DFT results

crystal, case, method, remark, E_TS − E(gas-phase reactant) [eV]
splitting of BH₂OC(CH₃)(CHC(CH₃)(O))* on Ir(211) into co-product adsorbates acetylacetonate (acac*) and BH₂*, acac: acetylacetonate, r2SCAN+rVV10//rev-vdW-DF2, "the same calculation in rev-vdW-DF2 missed its lab check; the barrier may be far too high, as the path may not begin at the reactant's lowest pose; the saddle is mainly another motion than the bond's breaking; further bonds break past the saddle", -2.46